MS1 gives a Pb_Al center (site 2 of 5) in MgLa2Al7 (space group P-4m2, #115) (1 in 28) (remark: doubtful: it includes the strain energy of another functional's geometry) a substitution energy of 0.8 eV.